Calculated properties

Task: estimate the r²SCAN result for a near-interface V_Si at SiO2/relaxed Si0.25Ge0.75(001) (2.4 Å into the Si0.25Ge0.75 from interface 1, at a site bonded to 2 Ge + 2 Si) (remark: one site in one model; includes a wider rearrangement of the stack; the same calculation in HSE06 missed its lab check).
Answer: transition level above valence band of Si0.25Ge0.75 (0/-1) 0.06 eV